At the HISS level, a (001)-oriented MgV4S8 surface [F-43m] (d_slab = 9.7 Å) (remark: doubtful: the cells may be in different spin or electronic states, so their differences needn't come from the stated change) shows a largest spin moment on one atom of 1.718 μB.
According to DFT-HSE06, La2FePdO6 [R-3] (remark: not the ground state) has a largest spin moment on one atom of 4.057 μB.
At the DFT-PBEsol level, Mo substituting for Ga in delafossite CuGaO2 [R-3m] (25% Mo) (remark: doubtful: two programs disagree under PBEsol) shows a largest spin moment on one atom of 1.562 μB.
At the HSE12s level, a (010) slab of Cu3GeO4 (approximately 11 Å thick, indexed in the ordered unit cell, with Se on the outermost O sites) shows a largest spin moment on one atom of 0.512 μB.
According to r2SCAN+D3(BJ)-ATM, V3PO7 [R3m] has a largest spin moment on one atom of 1.634 μB.
At the DFT-HSE06 level, a (11-20)-oriented BaMnP2Se8 surface [P-3] (d_slab = 9.1 Å) shows a largest spin moment on one atom of 4.055 μB.
According to DD-RSH-CAM, a neutral N vacancy defect in K2NaAg3C6N6 [P-31m] (36 atoms per supercell) (remark: doubtful: differences from other cells or methods may come from unequal k-meshes, smearings or other settings) has a largest spin moment on one atom of 1.201 μB.
According to DFT-HSE06, a (001)-oriented CrSbSe surface [P2_13] (d_slab = 9.4 Å) has a largest spin moment on one atom of 3.420 μB.